hydroxylated hexagonal La2O3(0001) (10.0 OH/nm²), surface O atom (bonded to 3 La, and to Hf of the adsorbate; 0.3 Å below the adsorbate-free surface's top heavy atom) beside the adsorbed product of the step O-H* + O-Hf(C5H5)(NMe2)2* → (O)2Hf(C5H5)(NMe2)* + HNMe2 (earlier: HfCp(NMe2)3 binds at O-H and loses NMe2 as HNMe2), coverage = 0.83/nm2 by PBEsol ΔSCF on r²SCAN+rVV10 geometries (remark: its lab check passed, but had no case like this; one of several forms of this termination; the surface is metastable, as it has a lower form; the substrate's O line converged slowly; the product may have lower forms; a little less sure, as it converged slowly) → O 1s core-level shift with respect to the substrate line 0.86 eV
reaction dmap* → CH3N(CH3)CH2C(CH3)O* + H* on Al/Ni-terminated NiAl(110) precovered with 6.4 O per nm², 0.94 nm² cell, dmap: 1-dimethylamino-2-propoxide by rev-vdW-DF2 (remark: not checked against measurements; the surface itself rearranges; the layer rearranges into a higher form than its reference, and a lower one may exist; the search may have missed a lower arrangement of the layer) → ΔrE for separately adsorbed species 0.79 eV
ZrO2:(Sr,Nb) in the polar Pca2₁ phase, on 6.25% and 12.5% of cation sites respectively, zero stress, single Zr26Nb4Sr2O64 SQS, homogeneous polarization switching via the tetragonal phase by LDA (remark: not checked against measurements; the tetragonal structure is distorted) → transition-state energy for polarization switching, relative to the initial polar state 24.0 meV per formula unit, E_reversed − E_initial (dopants fixed in place) -14.5 meV per formula unit, Psp (half the switching charge along c) 53.6 μC/cm2
MoO2Br2 adsorbed on Mo(321) precovered with 5.4 Al per nm², 1.11 nm² cell by r²SCAN+rVV10//rev-vdW-DF2 (remark: the same calculation in rev-vdW-DF2 missed its lab check on clean surfaces; it may split as it lands; an adsorbed state may be short-lived) → weakening of adsorption relative to the clean surface (positive if weaker) 1.30 eV